## NiCrN₂(110) in #122, thickness t = 6.1 Å
GGA-PBEsol results
electronic density of states near the Fermi level (within about 0.2 eV): 0.600 states/eV per atom
spin polarisation near the Fermi level: 4.86 %
largest on-site spin moment: 0.278 Bohr magnetons

## Al2BAs3 in Imm2, (010) surface, 11.4 Å film
LDA results
calculated minimum direct band gap: 0.835 eV

## Ni3Sb in Pm-3m, (111) surface, 4.2 Å film
HSE results
remark: doubtful: the average over energy may be far from the value at the Fermi level itself, and can even change the other way
electronic density of states near the Fermi level (within about 0.2 eV): 0.226 states/eV per atom

## GaAl4B3N8 in Cm, neutral N vacancy (site 3 of 8), 32-atom cell, from the pure elements
r²SCAN results
formation energy: 5.11 eV

## Hf4SnSe9Te in Cm, neutral Hf vacancy (site 3 of 4), 30-atom cell, from the pure elements
optB88-vdW results
remark: doubtful: it includes the strain energy of another functional's geometry
formation energy: 5.74 eV

## TiNi4Cu in F-43m, Fe substituting for Cu, 1 in 4
LDA results
electronic density of states near the Fermi level (within about 0.4 eV): 0.913 states/eV per atom
spin polarisation near the Fermi level: -21.78 %
M_tot per cell: 3.551 Bohr magnetons
largest on-site spin moment: 2.674 Bohr magnetons

## In3AlNP3 in R3m
HSE results
calculated gap between the highest occupied and lowest unoccupied levels: 0.000 eV

## Mg3PdIn in C2/m
SevenNet-l3i5 (machine-learned potential) results
arithmetic mean of the Voigt and Reuss shear moduli: 15.33 GPa
Hill-averaged Young's modulus: 41.25 GPa
νH: 0.345
aggregate compressional wave velocity VP: 3.746 km/s
speed of sound (shear waves, polycrystal): 1.822 km/s
Debye temperature derived from elastic moduli: 220.4 K